{"compound": "gaseous Cr(CO)5(PF3)", "system": "name: pentacarbonyl(trifluorophosphine)chromium", "method": "ωB97M-V//ωB97X-D3(BJ)", "remark": "not checked against measurements; far from the other functionals; the double hybrid and the other functionals disagree", "adiabatic ionisation potential (AIP) [eV]": 7.86}
{"compound": "gaseous Nb(CF3)Cl3", "system": "name: trichloro(trifluoromethyl)niobium", "method": "ωB97M-V//ωB97X-D3(BJ)", "remark": "not checked against measurements", "adiabatic IP (cation undergoes rearrangement) [eV]": 8.22}
{"compound": "gaseous NbCl4(NHtBu)", "system": "name: (tert-butylamido)tetrachloroniobium", "method": "r2SCAN-D4//ωB97X-D3(BJ)", "remark": "not checked against measurements; the ion is at best metastable", "adiabatic ionisation potential (AIP) [eV]": 8.34}
{"compound": "gaseous Ru(CO)3(PH3)", "system": "name: tricarbonyl(phosphine)ruthenium", "method": "ωB97M-V//ωB97X-D3(BJ)", "remark": "not checked against measurements; unsure, as CCSD(T) disagrees", "adiabatic ionisation potential (AIP) [eV]": 6.65}
{"compound": "gaseous Cu(hfac)2", "system": "name: bis(hexafluoroacetylacetonato)copper", "method": "ωB97M-V//ωB97X-D3(BJ)", "remark": "not checked against measurements; a ground state's spin is unsure", "adiabatic ionisation potential (AIP) [eV]": 9.52}
{"compound": "gaseous Sn(allyl)Cl3", "system": "name: (allyl)trichlorotin", "method": "r2SCAN-D4//ωB97X-D3(BJ)", "remark": "not checked against measurements", "adiabatic ionisation potential (AIP) [eV]": 8.80}
{"compound": "gaseous Co(acac)(C4H6)", "system": "name: (acetylacetonato)(butadiene)cobalt", "method": "ωB97M-V//ωB97X-D3(BJ)", "remark": "not checked against measurements; spin-contaminated; a ground state's spin is unsure", "adiabatic ionisation potential (AIP) [eV]": 6.50, "adiabatic electron affinity EA_ad [eV]": 0.49}
{"compound": "gaseous Co(NH2)(iPr-amd)", "system": "name: amido(N,N'-diisopropylacetamidinato)cobalt", "method": "PBE0-D3(BJ)//ωB97X-D3(BJ)", "remark": "not checked against measurements; a ground state's spin is unsure", "adiabatic ionisation potential (AIP) [eV]": 6.94}
{"compound": "gaseous GaH2(hmds)", "system": "name: (bis(trimethylsilyl)amido)dihydridogallium", "method": "PBE0-D3(BJ)//ωB97X-D3(BJ)", "remark": "not checked against measurements", "adiabatic ionisation potential (AIP) [eV]": 7.76, "adiabatic electron affinity EA_ad [eV]": 0.46, "E(neutral) − E(anion) at the anion's equilibrium geometry [eV]": 1.48}
{"compound": "gaseous Cr(CO)4(PMe3)", "system": "name: tetracarbonyl(trimethylphosphine)chromium", "method": "PBE0-D3(BJ)//ωB97X-D3(BJ)", "remark": "not checked against measurements; the double hybrid and the other functionals disagree; a ground state's spin is unsure", "adiabatic ionisation potential (AIP) [eV]": 6.84}
{"compound": "gaseous Ti(CF3)4", "system": "name: tetrakis(trifluoromethyl)titanium", "method": "ωB97M-V//ωB97X-D3(BJ)", "remark": "not checked against measurements; DFT may falsely share the charge between the ion's pieces", "adiabatic ionization potential (cation consists of loosely bound fragments) [eV]": 4.04}
{"compound": "gaseous CrCp(CO)", "system": "name: carbonyl(cyclopentadienyl)chromium", "method": "ωB97M-V//ωB97X-D3(BJ)", "remark": "not checked against measurements", "adiabatic ionisation potential (AIP) [eV]": 6.69}
{"compound": "gaseous NbF4(OiPr)", "system": "name: tetrafluoro(isopropoxo)niobium", "method": "r2SCAN-D4//ωB97X-D3(BJ)", "remark": "not checked against measurements; the ion is at best metastable", "adiabatic ionisation potential (AIP) [eV]": 9.87}
{"compound": "gaseous YCl(NMe2)", "system": "name: chloro(dimethylamido)yttrium", "method": "ωB97M-V//ωB97X-D3(BJ)", "remark": "not checked against measurements", "adiabatic ionisation potential (AIP) [eV]": 5.68}
{"compound": "gaseous WCl4(NHtBu)", "system": "name: (tert-butylamido)tetrachlorotungsten", "method": "ωB97M-V//ωB97X-D3(BJ)", "remark": "not checked against measurements", "adiabatic ionisation potential (AIP) [eV]": 8.07}
{"compound": "gaseous CoCp(CO)(thf)", "system": "name: carbonyl(cyclopentadienyl)(tetrahydrofuran)cobalt", "method": "ωB97M-V//ωB97X-D3(BJ)", "remark": "not checked against measurements; a ground state's spin is unsure", "adiabatic ionisation potential (AIP) [eV]": 5.77}